First-principles data

Formula	System	Theory	Remark	Result
pristine Cu(111)	reaction C3H7O* + H2O → iPrOH + OH* at a full inhibitor layer of isopropanol (bound by iPrOH → C3H7O* + ½ H2; 3.4 per nm²), 1.48 nm² cell, gas at 10 Pa	transition-state theory on optB88-vdW//r2SCAN+rVV10	r2SCAN+rVV10 missed its lab check on layers' densities and losses	log10 of the net rate per site in s⁻¹, ignoring competing reactions (150 °C) -0.4; log10 of the net rate per site in s⁻¹, ignoring competing reactions (250 °C) 0.9; log10 of the net rate per site in s⁻¹, ignoring competing reactions (350 °C) 1.7; log10 of the net rate per site in s⁻¹, ignoring competing reactions (450 °C) 2.3
hydroxylated monoclinic HfO2(-111), with 2.3 terminal OH and 2.3 bridging OH per nm²	reaction Ru(EtCp)2 → Ru(EtCp)* + EtCp* (Ru(EtCp)2 = bis(ethylcyclopentadienyl)ruthenium), 1.31 nm² cell, gas at 10 Pa	transition-state theory on r2SCAN+rVV10	this method missed its lab check on sticking probabilities; the product can fall back, so it assumes a further step that takes 1 s; with estimated vibrations	log10 of the net rate per site in s⁻¹, ignoring competing reactions (150 °C) -21.2; log10 of the net rate per site in s⁻¹, ignoring competing reactions (250 °C) -19.9; log10 of the net rate per site in s⁻¹, ignoring competing reactions (350 °C) -19.0; log10 of the net rate per site in s⁻¹, ignoring competing reactions (450 °C) -18.3
pristine Ru(0001)	reaction Ru(tmm)(CO)3 → Ru(tmm)(CO)2* + CO* (Ru(tmm)(CO)3 = tricarbonyl(trimethylenemethane)ruthenium) at a full inhibitor layer of 1,2-ethanedithiol (bound by ethanedithiol → C2H5S2* + ½ H2; 3.2 per nm²), less one molecule per cell,, 1.57 nm² cell, gas at 10 Pa	transition-state theory on rev-vdW-DF2//r2SCAN+rVV10	not checked against measurements; an unconfirmed saddle; other bonds change too; the product can fall back, so it assumes a further step that takes 1 s; with estimated vibrations	log10 of the net rate per site in s⁻¹, ignoring competing reactions (150 °C) -5.7; log10 of the net rate per site in s⁻¹, ignoring competing reactions (250 °C) -4.6; log10 of the net rate per site in s⁻¹, ignoring competing reactions (350 °C) -3.9
amorphous SiO2 with 4.1 OH/nm²	reaction O-H* + MoCl5 → O-MoCl4* + HCl at a full inhibitor layer of phenol (bound by phenol + OH* → C6H5O* + H2O; 4.1 per nm²), less one molecule per cell,, 1.45 nm² cell, gas at 10 Pa	transition-state theory on r2SCAN+rVV10	not checked against measurements; one patch of a glass that a learned potential made; the slab has a lower form; with estimated vibrations	log10 of the net rate per site in s⁻¹, ignoring competing reactions (250 °C) -16.0; log10 of the net rate per site in s⁻¹, ignoring competing reactions (400 °C) -12.6; log10 of the net rate per site in s⁻¹, ignoring competing reactions (550 °C) -10.4
clean TiN (100) facet	reaction GaCl3 → GaCl2* + Cl* at a full inhibitor layer of aniline (bound by aniline → C6H6N* + ½ H2; 4.5 per nm²), 1.78 nm² cell, gas at 10 Pa	transition-state theory on optB88-vdW//r2SCAN+rVV10	not checked against measurements; from a constrained structure, not a true saddle; its electronic state is in doubt; other bonds change too; the product can fall back, so it assumes a further step that takes 1 s; the top may be a constrained point on the way into the layer; with estimated vibrations	log10 of the net rate per site in s⁻¹, ignoring competing reactions (150 °C) -9.1; log10 of the net rate per site in s⁻¹, ignoring competing reactions (250 °C) -9.7; log10 of the net rate per site in s⁻¹, ignoring competing reactions (350 °C) -10.1
pristine W(110)	reaction Hf(NMe2)4 → C8H23HfN4* + H* (by C-H scission; Hf(NMe2)4 = tetrakis(dimethylamido)hafnium) at a full inhibitor layer of 1-octanethiol (bound by OctSH → C8H17S* + ½ H2; 6.1 per nm²), 1.48 nm² cell, gas at 10 Pa	transition-state theory on rev-vdW-DF2//r2SCAN+rVV10	not checked against measurements; from a constrained structure, not a true saddle; the final products' energy is unknown; with estimated vibrations	log10 of the net rate per site in s⁻¹, ignoring competing reactions (150 °C) -147.6; log10 of the net rate per site in s⁻¹, ignoring competing reactions (250 °C) -120.7; log10 of the net rate per site in s⁻¹, ignoring competing reactions (350 °C) -102.4